First-principles data

1. α-cristobalite SiO2(101) at a hydroxyl coverage of 4.9 nm⁻² (one OH per silanol Si), reaction O-SiMe(OMe)2* + H2O → O-SiMe(OH)(OMe)* + MeOH (co-reactant's ligand exchange; following O-H* + SiMe(OMe)3 → O-SiMe(OMe)2* + MeOH; the grafted Si is bonded to one O of the surface), 1.63 nm² cell: r2SCAN+rVV10 lower bound on the imaginary frequency of the transition state 461 cm^-1
2. hydrogen-terminated silicon (110) with one Si-H bond per top-layer atom, etch step (*Si)(*SiH)Si(OH)2 + H2O(g) + H2O(g) → (*Si)Si(OH)3 + *SiH2 + H2O(g) (H2O breaking the Si-Si chain bond, with a second H2O as the proton's relay; once the site has reacted with 1 H2O), 1.25 nm² cell: r2SCAN+rVV10 lower bound on the imaginary frequency of the transition state 273 cm^-1